compound & case & method & remark & electron work function [eV] \\
\hline
MgRhZn & thin film exposing the (001) face, about 14 Å thick (on the ordered crystal's own axes), with In for the outermost Mg & mBEEF & doubtful & 4.3 \\